## LiSr3IrO6 (R-3c, No. 167), ε_biax = +0.5% in the (0001) plane
GGA-PBEsol results
magnetic moment: 0.18 μB/atom

## LaCoO2S (Pmm2)
LDA+U results
magnetic moment: 0.42 μB/atom